Calculated properties

GaBNSb [P3m1, #156]; PBE+D2; mean density of states in a window of roughly ±0.2 eV centred on E$_{F}$ 0.128 states/eV per atom
CdO [Fm-3m], (001) surface, 7.1 Å film; LDA (remark: doubtful); mean density of states in a window of roughly ±0.2 eV centred on E$_{F}$ 0.072 states/eV per atom
Zn$_{2}$FeNb(110) slab [P4/mmm, #123], 3.9 Å thick film; PBE; mean density of states in a window of roughly ±0.2 eV centred on E$_{F}$ 0.541 states/eV per atom; spin polarization near the Fermi level 26.00 %; highest spin magnetic moment among all atomic sites 2.413 μ_B
Ti2PtZn [P4mm], (110) surface, 4.6 Å film; LDA; mean density of states in a window of roughly ±0.2 eV centred on E$_{F}$ 1.065 states/eV per atom
rocksalt NbC(001) slab [Fm$\bar{3}$m, #225], 13.4 Å thick film; RPBE; mean density of states in a window of roughly ±0.2 eV centred on E$_{F}$ 0.342 states/eV per atom
SnCuO$_{2}$ [P4mm, #99]; PBE+D3(BJ); mean density of states in a window of roughly ±0.2 eV centred on E$_{F}$ 0.387 states/eV per atom; mean Fermi velocity ⟨v$_{F}$⟩ 3.529 10⁵ m/s
Co$_{3}$Ge$_{2}$(11$\bar{2}$0) slab [P$\bar{6}$m2, #187], 3.9 Å thick film; PBEsol; mean density of states in a window of roughly ±0.2 eV centred on E$_{F}$ 1.267 states/eV per atom; spin polarization near the Fermi level -45.99 %; highest spin magnetic moment among all atomic sites 1.113 μ_B
Pb, (001) film, about 7 Å thick, with Bi for the outermost Pb; BLYP; mean density of states in a window of roughly ±0.2 eV centred on E$_{F}$ 0.717 states/eV per atom
3R-CaSi$_{2}$(11$\bar{2}$0) slab [R$\bar{3}$m, #166], 3.8 Å thick film; PBEsol; mean density of states in a window of roughly ±0.2 eV centred on E$_{F}$ 0.378 states/eV per atom
Ni, film with its surfaces parallel to the (110) planes, approximately 7 Å thick, with Pt on the outermost Ni sites; WC; mean density of states in a window of roughly ±0.2 eV centred on E$_{F}$ 1.768 states/eV per atom; spin polarization near the Fermi level -49.83 %; highest spin magnetic moment among all atomic sites 0.718 μ_B
TaHfTe$_{4}$ [P2/m, #10], 2D form, 1-layer; optB88-vdW; mean density of states in a window of roughly ±0.2 eV centred on E$_{F}$ 0.545 states/eV per atom
B2 CoTi [Pm-3m], (110) surface, 16.9 Å film; PBE (remark: doubtful); mean density of states in a window of roughly ±0.2 eV centred on E$_{F}$ 0.838 states/eV per atom; highest spin magnetic moment among all atomic sites 0.964 μ_B
Fe, film with its surfaces parallel to the (001) planes, approximately 13 Å thick, with Mo on the outermost Fe sites; WC; mean density of states in a window of roughly ±0.2 eV centred on E$_{F}$ 0.962 states/eV per atom; spin polarization near the Fermi level 17.66 %; highest spin magnetic moment among all atomic sites 2.450 μ_B
WC-type NbN; r2SCAN+SOC; mean density of states in a window of roughly ±0.2 eV centred on E$_{F}$ 0.087 states/eV per atom
TaOs2Al [Fm-3m]; PBE; mean density of states in a window of roughly ±0.2 eV centred on E$_{F}$ 0.050 states/eV per atom
Hf2Ta3C5 [I4/mmm], (110) surface, 9.1 Å film; r2SCAN+rVV10; mean density of states in a window of roughly ±0.2 eV centred on E$_{F}$ 0.225 states/eV per atom
fluorite-type CoSi2 [Fm-3m]; LDA; mean density of states in a window of roughly ±0.2 eV centred on E$_{F}$ 0.342 states/eV per atom; mean Fermi velocity ⟨v$_{F}$⟩ 7.516 10⁵ m/s
FeCo [Cmmm, #65]; PBEsol; mean density of states in a window of roughly ±0.2 eV centred on E$_{F}$ 0.854 states/eV per atom; mean Fermi velocity ⟨v$_{F}$⟩ 3.700 10⁵ m/s; spin polarization near the Fermi level -63.51 %; highest spin magnetic moment among all atomic sites 2.603 μ_B [lab value: Fe0.5Co0.5 (alloy): ordered moment = 2.9 μB (for Fe, neutron diffraction)]
NiCoSi$_{2}$(110) slab [Pmm2, #25], 8.6 Å thick film; PBEsol; mean density of states in a window of roughly ±0.2 eV centred on E$_{F}$ 0.548 states/eV per atom; highest spin magnetic moment among all atomic sites 0.000 μ_B
W$_{3}$Ta(0001) slab [R$\bar{3}$m, #166], 4.6 Å thick film; PBE; mean density of states in a window of roughly ±0.2 eV centred on E$_{F}$ 1.137 states/eV per atom
Co [Fm-3m], (110) surface, 7.5 Å film; r2SCAN; mean density of states in a window of roughly ±0.2 eV centred on E$_{F}$ 0.934 states/eV per atom; spin polarization near the Fermi level -64.43 %; highest spin magnetic moment among all atomic sites 2.053 μ_B
Ru2FePb [Fm-3m], (110) surface, 8.8 Å film; PBE; mean density of states in a window of roughly ±0.2 eV centred on E$_{F}$ 1.169 states/eV per atom; spin polarization near the Fermi level 25.76 %; highest spin magnetic moment among all atomic sites 3.151 μ_B
CoRuSi$_{2}$ [P4/mmm, #123]; vdW-DF-cx; mean density of states in a window of roughly ±0.2 eV centred on E$_{F}$ 0.451 states/eV per atom; mean Fermi velocity ⟨v$_{F}$⟩ 3.911 10⁵ m/s
rocksalt TiN(001) slab, 6.3 Å thick film; r2SCAN; mean density of states in a window of roughly ±0.2 eV centred on E$_{F}$ 0.379 states/eV per atom
Ni$_{6}$Fe(100) slab [C2/m, #12], 4.1 Å thick film; PBE; mean density of states in a window of roughly ±0.2 eV centred on E$_{F}$ 1.488 states/eV per atom; spin polarization near the Fermi level -76.36 %; highest spin magnetic moment among all atomic sites 2.751 μ_B
1T-TiSe$_{2}$ [P$\bar{3}$m1, #164], 2D form, 3-layer; LDA; mean density of states in a window of roughly ±0.2 eV centred on E$_{F}$ 0.300 states/eV per atom
OsPtO4 [Cmmm], (010) surface, 12.9 Å film; RPBE; mean density of states in a window of roughly ±0.2 eV centred on E$_{F}$ 0.748 states/eV per atom
TiP-type ZrAs(11$\bar{2}$0) slab [P6$_{3}$/mmc, #194], 7.6 Å thick film; LDA; mean density of states in a window of roughly ±0.2 eV centred on E$_{F}$ 0.582 states/eV per atom
RuCoNiSi6 [Imm2]; PBE; mean density of states in a window of roughly ±0.2 eV centred on E$_{F}$ 0.380 states/eV per atom
Heusler InCu$_{2}$Sc; r2SCAN; mean density of states in a window of roughly ±0.2 eV centred on E$_{F}$ 0.350 states/eV per atom; mean Fermi velocity ⟨v$_{F}$⟩ 6.395 10⁵ m/s
AuSr$_{2}$C(001) slab [Cmcm, #63], 12.5 Å thick film; LDA; mean density of states in a window of roughly ±0.2 eV centred on E$_{F}$ 0.884 states/eV per atom
Pt$_{2}$GeSi(100) slab [Pmn2$_{1}$, #31], 7.2 Å thick film; PBE; mean density of states in a window of roughly ±0.2 eV centred on E$_{F}$ 0.390 states/eV per atom